Calculated properties

* monoclinic Mn5O8 (#12): PBEsol with ACBN0's U's mean ACBN0 U_p of the most electronegative anion 5.7 eV
* monoclinic MgZn2Se3 (#9): PBEsol with ACBN0's U's mean ACBN0 U_p of the most electronegative anion 4.9 eV
* monoclinic Cu2CdIn2Se5 (#8): PBEsol with ACBN0's U's mean ACBN0 U_p of the most electronegative anion 2.8 eV
* tetragonal CuCr2O4 (#141): PBEsol with ACBN0's U's mean ACBN0 U_p of the most electronegative anion 6.7 eV